DFT results

## monoclinic Er2NiGa3 [No. 8]
GGA-PBEsol results
direction-averaged CLTE (PBEsol, full QHA, T = 300 K): 14.6 ppm/K
absolute ratio of negative- to positive-Grüneisen mode contributions to thermal expansion at room temperature (PBEsol): 0.0 %
PBEsol thermal expansion mismatch with 21 × 10⁻⁶/K (average linear coefficient at room temperature): 7.5 ppm/K

## tetragonal Sn(SO4)I2 [No. 129]
r2SCAN+rVV10 results
ΔEf: -1.14 eV per atom

## trigonal Al2UO6 [No. 162], temperature: 300
r²SCAN results
four-phonon scattering rate of heat-carrying phonons normalized to their total rate at room temperature (Boltzmann equation, r2SCAN functional): 2 %
phonon mean-free-path at a normalised accumulated thermal conductivity of 0.5 at room temperature (Peierls–Boltzmann equation, r²SCAN): 66.8 nm

## BaCdSbP [I4/mmm]
r2SCAN+rVV10 results
calculated density: 5.95 g/cm^3
E_hull (compound itself excluded from the hull): 34 meV/atom
cohesive energy: 3.26 eV per atom
density of states at the Fermi energy: 0.08 per eV per atom

## cubic Nb6SnAs [No. 200]
r2SCAN+rVV10 results
theoretical energy gap: 0.00 eV

## Sr2SnI6 [R-3m]
r2SCAN+rVV10 results
calculated density: 4.45 g/cm^3
E_hull (compound itself excluded from the hull): 16 meV/atom
cohesive energy: 3.24 eV per atom

## cubic Li6BeO4 [No. 215]
r²SCAN results
theoretical energy gap: 6.14 eV

## cubic YRh2In [No. 225]
r²SCAN results
theoretical energy gap: 0.00 eV